PBEsol + Landauer transport predicts that the Σ11 (332)[1-10] symmetric tilt grain boundary in bcc W (remark: the same calculation in r2SCAN missed its lab check) has a resistance-area product of 1.53 fΩ m², a mean electron reflection probability of 58.6 % and a G/A (Landauer) of 0.3833 ×10¹⁵ S/m².

PBEsol + spin-orbit coupling + Landauer transport gives the interface between bcc W(110) and fcc Cu(111) containing 7 nitrogen atoms per square nanometer (bottom-up sequence, lattice matching 14:18 (surface cells), largest strain 1.3%, in-plane rotation of close-packed rows 6° per successive crystal) (remark: the same calculation in r2SCAN missed its lab check on sharp joins of pure metals; an idealized interface; a lower structure may exist) a resistance-area product of 1.80 fΩ m², an electron reflection coefficient R (mean), bottom W side incidence of 54.2 %, a mean reflection coefficient for electrons arriving from the top Cu layer of 69.2 % and a G/A (Landauer) of 0.3435 ×10¹⁵ S/m².

LAK + Landauer transport predicts that the Σ5 (740)/(810)[001] asymmetric tilt grain boundary in fcc Al (remark: the same calculation in r2SCAN missed its lab check) has a resistance-area product of 0.402 fΩ m², an electron reflection coefficient R (mean), (740) side incidence of 34.5 %, an electron reflection coefficient R (mean), (810) side incidence of 37.5 % and a G/A (Landauer) of 0.8965 ×10¹⁵ S/m².

r2SCAN + Landauer transport gives the (11-22)[1-100] symmetric tilt grain boundary in hcp Hf (remark: this method missed its lab check) a resistance-area product of 3.44 fΩ m², a mean electron reflection probability of 64.5 % and a G/A (Landauer) of 0.1874 ×10¹⁵ S/m².

PBEsol + Landauer transport gives the Σ83 (119)[1-10] symmetric tilt grain boundary in rock-salt ZrN (remark: the same calculation in r2SCAN missed its lab check on pure metals' clean boundaries) a resistance-area product of 1.67 fΩ m², a mean electron reflection probability of 63.9 % and a G/A (Landauer) of 0.3836 ×10¹⁵ S/m².

r2SCAN + Landauer transport gives an asymmetric grain boundary in MnP-type RhSi with boundary planes (1 0 1) and (1 1 2̄) and a misorientation angle of 90° (remark: this method missed its lab check on pure metals' clean boundaries; sensitive to the cell, as the crystal has few channels) a resistance-area product of 6.87 fΩ m², an electron reflection coefficient R (mean), (1 0 1) side incidence of 53.3 %, an electron reflection coefficient R (mean), (1 1 2̄) side incidence of 69.1 % and a G/A (Landauer) of 0.08913 ×10¹⁵ S/m².

r2SCAN + Landauer transport gives the Si-terminated fluorite NiSi2(111) / 7 atomic planes of N-terminated rock-salt TaN(111) / Si-terminated fluorite NiSi2(111) junction (stacking sequence from the bottom, 3:4:3 surface-cell match, coherency strain at most 3%, relative azimuthal rotation of close-packed rows between neighbours 30° then 30°, untwinned leads of identical orientation) (remark: this method missed its lab check on sharp joins of pure metals; an idealized interface) a resistance-area product of 7.37 fΩ m², a mean electron reflection probability of 83.4 % and a G/A (Landauer) of 0.1131 ×10¹⁵ S/m².

PBEsol + Landauer transport predicts that the fcc Au(111) / bcc W(110) junction (bottom layer first, 14 lower to 15 upper surface cells, strain at most 1.3%, close-packed rows parallel) (remark: the same calculation in r2SCAN missed its lab check; an idealized interface) has a resistance-area product of 2.79 fΩ m², an electron reflection coefficient R (mean), bottom Au side incidence of 70.1 %, a mean reflection coefficient for electrons arriving from the top W layer of 71.6 % and a G/A (Landauer) of 0.2538 ×10¹⁵ S/m².

PBEsol + Landauer transport predicts that the rock-salt TiC(001) / fcc Cu(111) junction (listed from the bottom up, matched at 3:5 surface cells, strained by up to 1.3%, each crystal's close-packed rows turned from the last one's by 14°) (remark: the same calculation in r2SCAN missed its lab check on sharp joins of pure metals; an idealized interface) has a resistance-area product of 35.8 fΩ m², a mean electron reflectivity (incidence from the lower TiC) of 91.4 %, a mean reflection coefficient for electrons arriving from the top Cu layer of 97.6 % and a G/A (Landauer) of 0.02637 ×10¹⁵ S/m².

r2SCAN + Landauer transport predicts that the Σ89 (850)[001] symmetric tilt grain boundary in fcc Rh (remark: this method missed its lab check; may not be converged) has a resistance-area product of 0.313 fΩ m², a mean electron reflection probability of 42.3 % and a G/A (Landauer) of 1.351 ×10¹⁵ S/m².

r2SCAN + Landauer transport gives the (20-21)[1-210] symmetric tilt grain boundary in AlB2-type TiB2 (remark: this method missed its lab check on pure metals' clean boundaries) a resistance-area product of 5.50 fΩ m², a mean electron reflection probability of 65.3 % and a G/A (Landauer) of 0.1188 ×10¹⁵ S/m².

r2SCAN + Landauer transport gives the 55.9° [110] (1̄ 1 11)/(7̄ 7 5) ATGB in RuAl (CsCl structure) (remark: this method missed its lab check on pure metals' clean boundaries; a form of nearly equal energy has another resistance) a resistance-area product of 1.19 fΩ m², an electron reflection coefficient R (mean), (1̄ 1 11) side incidence of 59.6 %, an electron reflection coefficient R (mean), (7̄ 7 5) side incidence of 62.8 % and a G/A (Landauer) of 0.5159 ×10¹⁵ S/m².